Simulation summary

* HfZrAs3Se in P4mm: LDA lattice constant a 3.732 Å, lattice constant c 7.907 Å, density 8.647 g/cm³, mean distance to the nearest neighbour 2.740 Å, shortest distance from Hf to its first shell of neighbours 2.789 Å, longest distance from Hf to its first shell of neighbours 2.806 Å
* zinc-blende SnGe, at 4.5 GPa: PBE lattice constant a 6.047 Å, density 5.748 g/cm³, mean distance to the nearest neighbour 2.618 Å, shortest distance from Sn to another atom 2.618 Å
* monoclinic Hg₃Zn₅S₈ in Pm, +2% uniaxial strain along [010]: LDA lattice constant a 6.712 Å, lattice constant b 3.933 Å, lattice constant c 12.68 Å, density 5.881 g/cm³, mean distance to the nearest neighbour 2.337 Å, shortest distance from Hg to its first shell of neighbours 2.491 Å
* SrZrGaSb in Amm2, +1% uniaxial strain along [100]: PBE lattice constant a 4.081 Å, lattice constant b 4.220 Å, lattice constant c 12.76 Å, density 5.599 g/cm³, mean distance to the nearest neighbour 2.916 Å, shortest distance from Zr to its first shell of neighbours 2.937 Å
* Nb₆Ni₁₆Si₇ G phase: PBE lattice constant a 11.26 Å [experiment: a = 11.249 Å (Th6Mn23 type (G phase))]
* W3MoS8 in P-6m2, -4.5% biaxial strain in the (0001) plane: PBE+D3(BJ) lattice constant a 3.010 Å, lattice constant c 24.61 Å, density 7.776 g/cm³, mean distance to the nearest neighbour 2.380 Å, shortest distance from W to its first shell of neighbours 2.383 Å, longest distance from W to its first shell of neighbours 2.383 Å
* hexagonal FePtSb in P6̄2m, at 4 GPa: PBE lattice constant a 7.580 Å, lattice constant c 2.988 Å, density 12.49 g/cm³, mean distance to the nearest neighbour 2.675 Å, shortest distance from Sb to its first shell of neighbours 2.631 Å, longest distance from Sb to its first shell of neighbours 2.988 Å
* trigonal CoAuCu in P3m1, at 2.5 GPa: PBE lattice constant a 2.726 Å, lattice constant c 12.85 Å, density 12.84 g/cm³, mean distance to the nearest neighbour 2.576 Å, shortest distance from Cu to its first shell of neighbours 2.501 Å, longest distance from Cu to its first shell of neighbours 2.747 Å
* orthorhombic BaSrZrTiO₆ in Pmm2, +4.5% biaxial strain in the (001) plane: r2SCAN lattice constant a 4.262 Å, lattice constant b 16.83 Å, lattice constant c 4.027 Å, density 5.289 g/cm³, mean distance to the nearest neighbour 2.142 Å, longest distance from O to its first shell of neighbours 2.268 Å
* orthorhombic MgEu₄Tl in Fmmm: PBE+U lattice constant a 5.582 Å, lattice constant b 12.34 Å, lattice constant c 26.54 Å
* YSc2InN4 in I-4m2, +2.4% biaxial strain in the (110) plane: PBE lattice constant a 4.708 Å, lattice constant c 9.561 Å, density 5.483 g/cm³, mean distance to the nearest neighbour 2.302 Å, shortest distance from Sc to its first shell of neighbours 2.260 Å, longest distance from Sc to its first shell of neighbours 2.357 Å
* α-trizinc diphosphide in P4₂/nmc: r2SCAN lattice constant a 8.033 Å, lattice constant c 11.32 Å, density 4.693 g/cm³, mean distance to the nearest neighbour 2.342 Å [experiment: a = 8.097, c = 11.45 Å (tetragonal), density 4.54 g/cm³ (300 K, X-ray)]